| Crystal | Space group | Functional | r2SCAN spin splitting at the valence band maximum [meV] | Conduction-band-edge spin splitting calculated with r²SCAN [meV] | Valley splitting energy at the top of the valence band with the r2SCAN meta-GGA [meV] |
|---|---|---|---|---|---|
| orthorhombic Al2BiLaO6 | No. 26 | r2SCAN with spin-orbit coupling | 3 | 19 | 0.000 |